Simulation summary

Q: What does GGA-PBEsol give for a (1 1 0)-oriented surface of Fe5Pt3Pd2 (P4/mmm) (7.6 Å film)?
A: The DOS within ~0.2 eV of EF is 1.046 states/eV per atom, the spin polarization near the Fermi level is -56.67 % and the maximum local spin moment is 3.158 μ_B.

Task: estimate the r²SCAN result for a (1 1 0)-oriented surface of CsCl-type LaAg (Pm-3m) (10.6 Å film).
Answer: DOS within ~0.2 eV of EF 0.980 states/eV per atom

Q: What does HSE give for ScHf4N4 (I4/m)?
A: The DOS within ~0.2 eV of EF is 0.277 states/eV per atom.

Task: estimate the GGA-PBEsol result for a (0 0 1)-oriented surface of FeCo4Ni7 (P-1) (12.0 Å film).
Answer: DOS within ~0.2 eV of EF 1.113 states/eV per atom, spin polarization near the Fermi level -70.74 % and maximum local spin moment 2.709 μ_B

Q: What does GGA-PBEsol give for a (1 0 0)-oriented surface of Sc3AsTe (P2_1/m) (19.2 Å film)?
A: The DOS within ~0.2 eV of EF is 1.016 states/eV per atom.

Task: estimate the HSE result for a (0 0 1)-oriented surface of ScHfZr2 (Pnma) (12.8 Å film).
Answer: DOS within ~0.2 eV of EF 0.697 states/eV per atom

Task: estimate the PBEsol+SOC result for a film, in (111) orientation, of Mn3Sb (about 9 Å thick).
Answer: DOS within ~0.2 eV of EF 1.049 states/eV per atom, maximum local spin moment 2.470 μ_B and magnitude of the largest atomic orbital magnetic moment 0.026 μ_B

Q: What does DFT-LDA give for a (1 1 0)-oriented surface of HfZr3Au2 (P4mm) (4.6 Å film)?
A: The DOS within ~0.2 eV of EF is 1.468 states/eV per atom.

Task: estimate the HSE12s result for VRh3Ga2 (P4/mmm).
Answer: DOS within ~0.2 eV of EF 0.329 states/eV per atom

Task: estimate the GGA-PBEsol result for a (10-10)-oriented surface of Y3PtIn5 (P-62m) (19.2 Å film).
Answer: DOS within ~0.2 eV of EF 0.474 states/eV per atom

Task: estimate the r2SCAN+rVV10 result for the (110) surface of Ra2YMoO6 (Fm-3m) (8.9 Å film).
Answer: DOS within ~0.2 eV of EF 0.510 states/eV per atom

Task: estimate the HSEsol result for the (101) surface of Y4ScAg5 (P4/mmm) (10.3 Å film).
Answer: DOS within ~0.2 eV of EF 0.548 states/eV per atom